Simulation summary

gaseous MoCl5(hmds)⁻, doublet, anion of: (bis(trimethylsilyl)amido)pentachloromolybdenum / ωB97X-D3(BJ) / widest angle at molybdenum between Mo–Cl and Mo–N bonds: 165 °